{"compound": "HfZrSe4", "space_group": "P-3m1", "system": "neutral Cu interstitial, 24-atom cell", "method": "PBE", "computed gap between filled and empty levels [eV]": 0.000}
{"compound": "In3GaSb4", "space_group": "Cm, #8", "system": "S(Sb) defect (site 2 of 4), doped with 25% sulfur", "method": "PBEsol", "computed gap between filled and empty levels [eV]": 0.000}
{"compound": "Hf2Si2SeS", "space_group": "P4mm", "method": "rSCAN", "computed gap between filled and empty levels [eV]": 0.000}
{"compound": "t-tellurium", "system": "Bi(Te) defect, sublattice concentration 1/27", "method": "mBJ", "computed gap between filled and empty levels [eV]": 0.000}
{"compound": "cadmium diphosphide", "space_group": "Pna2_1, #33", "system": "neutral P(i) defect, supercell size: 24 atoms", "method": "r2SCAN", "computed gap between filled and empty levels [eV]": 0.000}
{"compound": "Cd4S3Te", "space_group": "P3m1, #156", "method": "WC", "computed gap between filled and empty levels [eV]": 0.000}
{"compound": "Li2MgSi", "space_group": "P-43m, #215", "system": "neutral Si(Mg) defect (next to 8 Li, 2 Mg and 4 Si), supercell size: 32 atoms", "method": "LDA", "computed gap between filled and empty levels [eV]": 0.000}
{"compound": "Mo2SeTe3", "space_group": "P-3m1, #164", "system": "neutral O(i) defect, supercell size: 36 atoms", "method": "LDA", "computed gap between filled and empty levels [eV]": 0.125}
{"compound": "2H-tungsten diselenide", "system": "Br(Se) defect, 6.25% Br doping, +1% biaxial strain in the (0001) plane", "method": "HSEsol", "computed gap between filled and empty levels [eV]": 0.000}
{"compound": "PbSnSe2", "space_group": "R-3m", "system": "Ga substituting for Sn, 1 in 7", "method": "BLYP", "computed gap between filled and empty levels [eV]": 0.000}
{"compound": "Si2CN4", "space_group": "Aea2, #41", "system": "neutral N(C) defect, supercell size: 28 atoms", "method": "HSE06@PBE", "computed gap between filled and empty levels [eV]": 2.362, "net spin moment of the cell [μB]": 1, "largest spin moment on one atom [μB]": 0.155}
{"compound": "Si4Ge3Sn", "space_group": "P1", "system": "neutral Si vacancy (next to 3 Si and 1 Sn), 32-atom cell", "method": "r2SCAN+rVV10", "computed gap between filled and empty levels [eV]": 0.000}